Task: estimate the PBE result for FeMnSr2O6 (Fm-3m, #225) (at 2.5 GPa) (remark: doubtful).
Answer: mean density of states in a window of roughly ±0.2 eV centred on EF 0.246 states/eV per atom and spin polarization ratio near the Fermi energy 55.49 %

Task: estimate the PBEsol result for gray tin (Sn) (+1% biaxial strain in the (001) plane).
Answer: ρ_calc 5.629 g/cc, mean nearest-neighbour distance 2.834 angstrom, minimum first-shell distance around Sn 2.834 angstrom, first-shell Sn bond distance (max.) 2.834 angstrom and relative change in the (001) interplanar spacing -1.036 %
Experiment gives unstrained Sn (α (gray), Fd-3m) a density of 5.77 g/cm³ (293 K).

Task: estimate the PBE+D3(BJ) result for WReS2Se2 (P-6m2, #187) (+2% uniaxial strain along [1-100]).
Answer: average transverse strain -0.414 %

Task: estimate the TPSS result for cubic TiSrO3 (Pm-3m, #221) (at 4 GPa) (remark: doubtful).
Answer: mh* (harmonic average over directions) 1.116 m_0